Simulation summary

Formula & Symmetry & Functional & Result \\
\hline
Fr$_3$OAt & P6$_3$/mmc & r2SCAN+rVV10 & volume 43 Å³/atom \\
MgZn$_4$(Se$_2$O$_4$)(Se$_2$O$_5$)$_2$(SeO$_3$)$_2$ & P1 & r2SCAN with spin–orbit coupling & valence spin splitting 8 meV; conduction spin splitting 6 meV; conduction spin splitting coefficient α 0.05 eV Å \\